{"compound": "Mg3ZnO4", "space_group": "P63/mmc", "system": "(0001) surface", "method": "r2SCAN+rVV10", "surface energy per unit area [J/m^2]": 1.01}
{"compound": "Rb31BaLaTi7O32", "space_group": "P1, #1", "system": "(110) slab", "method": "r²SCAN", "surface energy per unit area [J/m^2]": 0.33}
{"compound": "CdGaAlSnAs4", "space_group": "I-4, #82", "system": "(211) slab", "method": "r²SCAN", "surface energy per unit area [J/m^2]": 0.68}
{"compound": "In7SnCAs7S32", "space_group": "P1, #1", "system": "(010) slab", "method": "r2SCAN+rVV10", "surface energy per unit area [J/m^2]": 0.43}
{"compound": "Sr2HfGeO6", "space_group": "I4/m, #87", "system": "(121) slab", "method": "r²SCAN", "surface energy per unit area [J/m^2]": 1.46}
{"compound": "L12 Ni3Ge", "space_group": "Pm-3m", "system": "(211) surface", "method": "r2SCAN+rVV10", "surface energy per unit area [J/m^2]": 2.46}
{"compound": "Nb2GaN", "space_group": "Cmcm, #63", "system": "(010) slab", "method": "r²SCAN", "surface energy per unit area [J/m^2]": 1.27}
{"compound": "GeRuO4", "space_group": "Cmmm", "system": "(310) surface", "method": "r²SCAN", "remark": "may be polar", "surface energy per unit area [J/m^2]": 1.49}
{"compound": "Sc3ZrAs4", "space_group": "P4/mmm", "system": "(001) surface", "method": "r²SCAN", "surface energy per unit area [J/m^2]": 0.74}
{"compound": "Ni5ZnIn2N2", "space_group": "I4/mmm, #139", "system": "(213) slab, spin polarisation off", "method": "r²SCAN", "surface energy per unit area [J/m^2]": 0.72}
{"compound": "NaBa2SrCdAsS3", "space_group": "R3m, #160", "system": "(0001) slab", "method": "r²SCAN", "surface energy per unit area [J/m^2]": 0.33}
{"compound": "AlTiCS2", "space_group": "Cmcm", "system": "(021) surface", "method": "PBEsol", "surface energy per unit area [J/m^2]": 0.10}
{"compound": "V3Mn5Si16", "space_group": "I4/mmm, #139", "system": "(103) slab", "method": "r²SCAN", "surface energy per unit area [J/m^2]": 1.92}
{"compound": "Pd4V3Mo4N5", "space_group": "P-6m2", "system": "(0001) surface", "method": "r²SCAN", "surface energy per unit area [J/m^2]": 1.56}
{"compound": "WMo3N4", "space_group": "P63mc, #186", "system": "(20-21) slab", "method": "PBEsol", "surface energy per unit area [J/m^2]": 2.42}
{"compound": "Ti4TaC3N2", "space_group": "I4/mmm, #139", "system": "(001) slab", "method": "r²SCAN", "surface energy per unit area [J/m^2]": 1.42}